* bare Mo(110), reaction RuCpEt(CO)2 → Ru(C5H5)Et(CO)* + CO* (RuCpEt(CO)2 = dicarbonyl(cyclopentadienyl)(ethyl)ruthenium), 1.12 nm² cell: RPBE//r2SCAN+rVV10 (remark: not checked against measurements) E(adsorbed products) − E(separated reactants) -1.65 eV
* *CH2CC + *O → *CHCC + *OH on Ru(10-11): RPBE//rev-vdW-DF2 (remark: not checked against measurements) energy of reaction with all species adsorbed separately 0.50 eV